Simulation summary

Q: What does PET-OMat-S (machine-learned potential) give for TaVMoC2 (space group R3m)?
A: The elastic stiffness constant C44 is 114.6 GPa, the Poisson's ratio from the Hill-averaged bulk and shear moduli is 0.286, the aggregate compressional wave velocity VP is 6.494 km/s, the polycrystalline shear wave velocity is 3.558 km/s and the Debye temperature from elastic constants is 522.3 K.

Task: estimate the PET-MAD-S 1.6 (machine-learned potential) result for HfVNbN3 (space group I4mm, tetragonal).
Answer: elastic stiffness constant C44 76.22 GPa, Poisson's ratio from the Hill-averaged bulk and shear moduli 0.297, aggregate compressional wave velocity VP 6.578 km/s, polycrystalline shear wave velocity 3.532 km/s and Debye temperature from elastic constants 534.4 K

Q: What does PET-OMat-S+D3(BJ) (machine-learned potential) give for GaAl2NP2 (space group P3m1, trigonal)?
A: The elastic stiffness constant C44 is 42.46 GPa, the Poisson's ratio from the Hill-averaged bulk and shear moduli is 0.283, the Vickers hardness (empirical model) is 7.727 GPa, the aggregate compressional wave velocity VP is 7.165 km/s, the polycrystalline shear wave velocity is 3.942 km/s and the Debye temperature from elastic constants is 511.0 K.

Q: What does PET-OMAD-S (machine-learned potential) give for rhombohedral Al4C3 (at 15 gigapascals)?
A: The elastic stiffness constant C44 is 110.8 GPa, the Poisson's ratio from the Hill-averaged bulk and shear moduli is 0.276, the aggregate compressional wave velocity VP is 10.76 km/s, the polycrystalline shear wave velocity is 5.983 km/s and the Debye temperature from elastic constants is 902.9 K.